First-principles data

According to GGA-PBEsol, the (110) facet of Cr-Pd compound CrPd4 (I4/m, tetragonal) (12.9 Å film) (remark: not the ground state) has a DOS within ~0.2 eV of EF of 1.200 states/eV per atom, a near-EF spin polarization of 62.81 % and a largest on-site spin moment of 2.931 μB.

According to HSE, the (110) surface of Sr5MgIn4 (P4/mmm) (11.4 Å film) (remark: doubtful) has a DOS within ~0.2 eV of EF of 0.537 states/eV per atom.

At the r²SCAN+D3(BJ) level, tantalum aluminum germanide (Ta4AlGe) (I422, tetragonal) shows a DOS within ~0.2 eV of EF of 0.545 states/eV per atom.

At the r²SCAN+SOC level, the (110) facet of Au-Ag compound Au4Ag (C2/m, monoclinic) (6.9 Å film) shows a DOS within ~0.2 eV of EF of 0.270 states/eV per atom.

At the rVV10 level, a freestanding sheet of S3 Se1 Ta1 W1 (Pm, monoclinic) (3 layers) shows a DOS within ~0.2 eV of EF of 0.419 states/eV per atom.

According to HSE, a thin (11-20)-oriented layer of vanadium iridium carbide (V2IrC) (about 7 Å thick (on the ordered crystal's own axes), with Cu for the outermost Ir) has a DOS within ~0.2 eV of EF of 0.404 states/eV per atom.

According to HSE, the (110) facet of titanium carbide (Ti6C5) (C2/m, monoclinic) (13.1 Å film) has a DOS within ~0.2 eV of EF of 0.320 states/eV per atom.

At the GGA-PBEsol level, a thin (010)-oriented layer of As1 Ni3 S1 (about 13 Å thick (on the ordered crystal's own axes), with Te for the outermost S) shows a DOS within ~0.2 eV of EF of 0.685 states/eV per atom.

According to GGA-PBEsol, the (100) facet of Hf-Pd-Cu compound Hf2PdCu2 (P4/mbm, tetragonal) (13.6 Å film) has a DOS within ~0.2 eV of EF of 0.847 states/eV per atom.

According to GGA-PBEsol, the (100) facet of Co-Pt-Pd compound Co3PtPd2 (C2/m, monoclinic) (21.9 Å film) has a DOS within ~0.2 eV of EF of 1.099 states/eV per atom, a near-EF spin polarization of -68.90 % and a largest on-site spin moment of 1.992 μB.

At the vdW-DF2 level, the (100) surface of MnNi3 (I4/mmm) (7.0 Å film) (remark: not the ground state) shows a DOS within ~0.2 eV of EF of 1.284 states/eV per atom, a near-EF spin polarization of -31.87 % and a largest on-site spin moment of 3.827 μB.

At the r²SCAN level, cubic dysprosium dihydride shows a DOS within ~0.2 eV of EF of 2.678 states/eV per atom, an average band velocity magnitude at EF of 0.672 10⁵ m/s, a near-EF spin polarization of -92.07 % and a largest on-site spin moment of 4.580 μB.

According to r²SCAN, the (100) surface of MgPt2Si2 (C2/m) (9.9 Å film) has a DOS within ~0.2 eV of EF of 0.259 states/eV per atom.

At the HSE level, Hf3AuCu2Zn3 (P-62m) shows a DOS within ~0.2 eV of EF of 0.434 states/eV per atom.

According to BEEF-vdW, Sc4NS (C2/m) has a DOS within ~0.2 eV of EF of 0.618 states/eV per atom.

At the r²SCAN level, the (110) facet of chromium silicide (Cr3Si4) (I4/mmm, tetragonal) (10.7 Å film) shows a DOS within ~0.2 eV of EF of 0.464 states/eV per atom.

At the r²SCAN level, the (110) facet of V-Mn-Fe compound V5MnFe4 (P4/mmm, tetragonal) (6.0 Å film) (remark: doubtful) shows a DOS within ~0.2 eV of EF of 0.778 states/eV per atom, a near-EF spin polarization of -29.09 % and a largest on-site spin moment of 3.499 μB.

At the mBEEF level, a thin (010)-oriented layer of Mg-Ni compound MgNi5 (about 11 Å thick, with Pt for the outermost Ni) shows a DOS within ~0.2 eV of EF of 0.679 states/eV per atom, a near-EF spin polarization of -41.92 % and a largest on-site spin moment of 0.673 μB.

According to HSE, the (101) facet of Ba-La compound BaLa4 (I4/mmm, tetragonal) (11.0 Å film) has a DOS within ~0.2 eV of EF of 1.370 states/eV per atom.

At the GGA-PBEsol level, the (010) surface of Sc2RuGeSi (C2/m) (4.0 Å film) shows a DOS within ~0.2 eV of EF of 0.961 states/eV per atom.

According to GGA-PBEsol, the (001) facet of sodium molybdenum fluoride (NaMoF6) (Fm-3m, cubic) (8.3 Å film) has a DOS within ~0.2 eV of EF of 0.941 states/eV per atom, a near-EF spin polarization of 99.96 % and a largest on-site spin moment of 0.815 μB.

At the r²SCAN+SOC level, the (110) facet of Mg-Hf-Cu-Zn compound MgHfCuZn (F-43m, cubic) (4.5 Å film) shows a DOS within ~0.2 eV of EF of 0.571 states/eV per atom.

At the HSE level, the (10-10) facet of Mg-Ir-Rh-In compound Mg3Ir2RhIn3 (P-62m, hexagonal) (13.2 Å film) shows a DOS within ~0.2 eV of EF of 0.342 states/eV per atom.

According to rMS-RPBEl, the (11-20) facet of Ba-Pd-In-Ga compound BaPdInGa (R3m, rhombohedral) (8.9 Å film) (remark: doubtful) has a DOS within ~0.2 eV of EF of 0.569 states/eV per atom.

According to mBEEF, L12 NbRh3 has a DOS within ~0.2 eV of EF of 0.468 states/eV per atom and an average band velocity magnitude at EF of 5.680 10⁵ m/s.

At the GGA-PBEsol level, the (11-20) facet of Rh1 S2 Te1 (R-3m, rhombohedral) (10.6 Å film) shows a DOS within ~0.2 eV of EF of 0.433 states/eV per atom.

At the GGA-PBEsol level, the (11-20) facet of Co-Al compound CoAl5 (P-3m1, trigonal) (8.4 Å film) (remark: doubtful) shows a DOS within ~0.2 eV of EF of 0.576 states/eV per atom.

At the r²SCAN+SOC level, the (11-20) facet of barium platinum aluminum phosphide (Ba2Pt6AlP) (R-3m, rhombohedral) (13.1 Å film) shows a DOS within ~0.2 eV of EF of 0.453 states/eV per atom.

At the r²SCAN+SOC level, the (110) facet of Hf-Zr-In compound HfZr5In4 (P4/mmm, tetragonal) (8.8 Å film) shows a DOS within ~0.2 eV of EF of 1.056 states/eV per atom.

At the r²SCAN+rVV10 level, the (11-20) facet of Rh-Co compound Rh4Co (R-3m, rhombohedral) (6.6 Å film) shows a DOS within ~0.2 eV of EF of 1.171 states/eV per atom, a near-EF spin polarization of -7.45 % and a largest on-site spin moment of 2.250 μB.

According to LDA, the (100) facet of Ca-Mg-Zn-Al compound CaMgZn2Al (I-4m2, tetragonal) (12.6 Å film) has a DOS within ~0.2 eV of EF of 0.601 states/eV per atom.

At the HSE12s level, the (001) facet of Co-Cu compound Co2Cu5 (C2/m, monoclinic) (7.6 Å film) (remark: doubtful: the cells may be in different spin or electronic states, so their differences needn't come from the stated change) shows a DOS within ~0.2 eV of EF of 0.253 states/eV per atom, a near-EF spin polarization of -7.15 % and a largest on-site spin moment of 2.471 μB.